DFT results

GaTi5 [Cmmm, no. 65], uniaxially strained by +3% along [001] by DFT-r2SCAN → D(E) averaged from about 0.2 eV below to about 0.2 eV above E_F 1.232 states/eV per atom